DFT results

Rh1 Si1 (Pnma), unsupported nanowire of diameter 0.79 nm with its axis along [100], made, 20 atoms per repeat, as Rh10Si10 by RPBE on rescaled r2SCAN geometries (remark: this method missed its lab check on elements' work functions; partly reconstructed from the ideal cut; counted from a Fermi level inside its gap) => work function 4.50 eV
V_O with added Cl near the a-La2O3/a-SiO2 interface, 0.5 Å into the amorphous La2O3 from interface 1 by HISS (remark: one site in one model; not checked against measurements) => reaction energy for defect passivation using Cl2 molecules as source or sink of atoms, Fermi level at the middle of the amorphous La2O3 band gap (exothermic negative) -2.77 eV, passivation energy relative to HCl less 1/2 H2, E_F at midgap of amorphous La2O3 (negative if exothermic) -1.75 eV
amorphous InZnO_x (In/Zn = 1/3), O atom (bonded to 3 Zn; to 4 Zn without the defect; 3.19 Å from the defect) at an O vacancy holding two H (charge 0; as two H on metals; the missing O was bonded to 4 Zn; nearest metals Zn at 1.7 Å, Zn at 2.0 Å, Zn at 2.5 Å, Zn at 3.1 Å and Zn at 3.4 Å) by r2SCAN meta-GGA (remark: not checked against measurements; a learned potential made the glass; includes a lasting rearrangement of the glass; with the core hole its sign may differ) => initial-state oxygen 1s core-electron binding energy minus its mean value in the film without defects -0.36 eV, change in the atom's initial-state O 1s binding energy on introducing the defect -0.20 eV
A-type La2O3, Ge(La)-O(i) complex, charge -1, C1 but nearly Cs symmetry by RPBE at r2SCAN's lattice (remark: the structure may be metastable in r2SCAN; the structure changed as it relaxed) => oxygen–germanium bond distance in the defect center 1.757 Å